At the r2SCAN molecular dynamics level, the recoil ejection of SiCl from the surface of β-Si3N4(0001) with 6.0 Cl and 6.0 NH per nm² (kick along the outward normal to the group SiCl as a whole, which has 3 Si-N bonds to the surface and whose Si lies 1.80 Å below the highest atom, 1.50 nm² cell at 0 K, one trajectory after a recoil of 33.22 eV, the departing fragment being the kicked atoms with any ligands that hung on them, less any that have broken away) shows a normal-component kinetic energy of the leaving fragment at 43.42 fs of 14.97 eV, a normal-component kinetic energy of the leaving fragment at 50.99 fs of 13.51 eV, a normal-component kinetic energy of the leaving fragment at 58.83 fs of 12.48 eV, a normal-component kinetic energy of the leaving fragment at 101.38 fs of 1.29 eV and a normal-component kinetic energy of the leaving fragment at 119.38 fs of 1.11 eV.

According to r2SCAN molecular dynamics, the recoil ejection of HfCl from the surface of a-HfO2 carrying 6.7 OH nm⁻², 1.7 nm⁻² of which were then replaced by Cl (outward-normal kick to the whole HfCl group incl. shared ligands, 6 Hf-O and 1 Cl-Hf bonds to the surface, Hf 3.57 Å below the highest atom, 1.19 nm² cell, 0 K, one trajectory, 13.71 eV recoil, departing fragment = kicked atoms plus ligands that stayed on them, minus any that broke away) (remark: may be off, as the trajectory didn't conserve energy well; a learned potential made the glass) has a normal-component kinetic energy of the leaving fragment at 14.8 fs of 11.41 eV, a normal-component kinetic energy of the leaving fragment at 32.8 fs of 7.50 eV, a normal-component kinetic energy of the leaving fragment at 53.8 fs of 4.71 eV, a normal-component kinetic energy of the leaving fragment at 80.8 fs of 3.26 eV, a normal-component kinetic energy of the leaving fragment at 112.3 fs of 2.53 eV and a normal-component kinetic energy of the leaving fragment at 148.3 fs of 1.66 eV.